DFT results

formula & symmetry & method & remark & formation energy [eV/atom] \\
\hline
Ge2 Pd3 Si2 Zr1 & Pm & LDA & doubtful: it includes the strain energy of another functional's geometry & -0.48 \\